DFT results

amorphous InGaZnO₄ cooled from the melt at 3 K/ps, In atom (neighbours O at 2.04, 2.16, 2.19, 2.23, 2.24 and 2.63 Å; nearest metal In at 3.22 Å; 2.28 Å from the defect) at interstitial H (charge +1; as a hydroxyl; nearest metals In at 2.3 Å, Zn at 2.4 Å, Zn at 2.4 Å, Ga at 2.7 Å and In at 2.8 Å) by LAK on r2SCAN geometries (remark: such values missed their lab check, which had only other elements; a learned potential made the glass; includes a lasting rearrangement of the glass) -> ¹¹⁵In C_Q 251 MHz, EFG asymmetry parameter η 0.69
otherwise H-covered Si(001)-2×1, band of the antisymmetric deformation of SiH3 bonded to Ge (2 modes per cell) at the reacting site after the step SiH4(g) → SiH3* + H* (at the two atoms of one dimer (bare Ge and bare Ge)), 2.4 nm² cell by GGA-PBEsol (remark: the product may have lower forms) -> intensity-weighted mean harmonic frequency 888 cm-1
the aqueous cleavage of the Ge-N bond of Ge(OH)3-NHGeH3 (a cluster model of germanium oxynitride) by acid hydrolysis with H3O⁺, 3 further explicit waters, etchant at 1 mol/L, associative path by PBE0-D3(BJ)/SMD//B3LYP-D4 (remark: this method missed its lab check; in ωB97M-V/SMD it lies below a neighboring minimum, so is no barrier from that side) -> TS2 free energy referenced to the free reactants (H-transfer step, T = 25 °C) -4.4 kJ/mol
amorphous SiO₂ surface bearing 4.1 OH groups per nm², reaction Mo(CO)6 → Mo(CO)5* + CO at a full inhibitor layer of benzotriazole (bound by benzotriazole + OH* → C6H4N3* + H2O; 2.1 per nm²), supercell area 1.45 nm², p_gas = 10 Pa by transition-state theory on optB88-vdW//r2SCAN+rVV10 (remark: not checked against measurements; one patch of a glass that a learned potential made; the slab has a lower form; with estimated vibrations) -> log₁₀ of the net reaction rate per surface site (s⁻¹) at 150 °C, side reactions ignored -7.1, log₁₀ of the net reaction rate per surface site (s⁻¹) at 250 °C, side reactions ignored -5.8, log₁₀ of the net reaction rate per surface site (s⁻¹) at 350 °C, side reactions ignored -4.9
isolated neutral Na–Si atom pair, lowest state found, classical two-body scattering using the repulsive portion of V(R), COM collision energy by scalar-relativistic ωB97M-V (remark: not checked against measurements) -> momentum-transfer cross section at 100 eV 2.35 Å², momentum-transfer cross section at 300 eV 1.33 Å², momentum-transfer cross section at 1000 eV 0.560 Å², momentum-transfer cross section at 3000 eV 0.222 Å²
entrance-channel complex of the gas-phase PtCl₂(CO)₂ + CH₃CH₂I → Pt(C₂H₅)Cl₂I(CO)₂ oxidative addition, in the singlet electronic state by PBE0-D3(BJ)//ωB97X-D3(BJ) (remark: not checked against measurements) -> enthalpy at 298 K with respect to the infinitely separated reactants -27.0 kJ/mol
reaction Ni(acac)2* → Ni(CH3C(O)CC(CH3)O)(acac)* + H* on Al/Ni-terminated NiAl(110) precovered with 7.3 CH3 per nm², 1.64 nm² cell, acac: acetylacetonate by optB88-vdW//rev-vdW-DF2 (remark: the same calculation in rev-vdW-DF2 missed its lab check on clean surfaces' barriers) -> activation energy from the adsorbed reactant 2.29 eV, ETS − E(gas-phase reactant) 1.16 eV
electron-impact cracking of POCl₂ gas to POCl⁺ + Cl + 2e⁻ by B2GP-PLYP-D3(BJ)//ωB97X-D3(BJ) (remark: not checked against measurements) -> thermochemical onset at 0 K 12.56 eV
gas-phase dissociative electron attachment e⁻ + SiCl3(OiPr) → SiCl2(OiPr) + Cl⁻ by PBE0-D3(BJ)//ωB97X-D3(BJ) (remark: not checked against measurements) -> thermochemical onset at 0 K 1.18 eV
amorphous In-Ga-Zn-O (In:Ga:Zn = 2:1:3), In atom (bonded to 6 O at 2.09 to 2.36 Å), defect-free, melt-quenched sample 1 by r²SCAN (remark: such values missed their lab check, which had only other elements; a learned potential made the glass; the sign means little, as η is near 1) -> ¹¹⁵In C_Q -177 MHz, EFG asymmetry parameter η 0.91
an adlayer of atomic P on Rh(111), 1.01 nm² cell by rev-vdW-DF2 -> φ (coverage 1.0 nm⁻²) 5.41 eV, layer-averaged Bader charge of the adsorbates at a surface density of 1.0 nm⁻² 0.16 e, φ (coverage 4.0 nm⁻²) 5.36 eV, layer-averaged Bader charge of the adsorbates at a surface density of 4.0 nm⁻² 0.17 e, φ (coverage 6.0 nm⁻²) 5.28 eV, layer-averaged Bader charge of the adsorbates at a surface density of 6.0 nm⁻² 0.18 e
gas-phase dissociative electron attachment e⁻ + ZnMeCl → ZnMe⁻ + Cl by ωB97M-V//ωB97X-D3(BJ) (remark: not checked against measurements) -> thermochemical onset at 0 K 3.89 eV